DFT results

compound  space group  system  theory  remark  result
rhombohedral Au1 Co1 S2 (10-10) surface  R-3m  3.8 Å slab  PBEsol+SOC  -  specific surface energy 0.88 J/m²
r-TiAl2  -  -  r²SCAN+rVV10  doubtful: it includes the strain energy of another functional's geometry  formation energy from the elements -0.48 eV per atom
tetragonal Co5 Sb5 Ta4  I-4  -  rev-vdW-DF2  -  calculated largest spacing between adjacent energy levels near the Fermi level 1.067 eV; calculated energy gap between occupied and unoccupied states 1.067 eV
tetragonal Co4 Ge6 Ti1  I-42m  -  r²SCAN+rVV10  doubtful: it includes the strain energy of another functional's geometry  formation energy from the elements -0.15 eV per atom